With r²SCAN+rVV10, we obtain for WPt₂Te₆ (C2/m, #12) a N(E) within ~0.2 eV of EF of 0.609 states/eV per atom.

Calculations on hexagonal WC (-2% biaxial strain in the (0001) plane) with PET-OMat-S (machine-learned potential) yield a lowest optical-branch frequency at the BZ center (negative for an imaginary mode) of 593.5 cm⁻¹.